First-principles data

Compound; Symmetry; Functional; Formation energy per atom [eV per atom]
Na4IrO5; I4; DFT (r2SCAN); -1.40
CsTlNbCl6; C2/c; r²SCAN+rVV10; -1.68
AgAu5; No. 38; DFT (r2SCAN); -0.03
LaPt2Al2; No. 129; DFT (r2SCAN); -1.19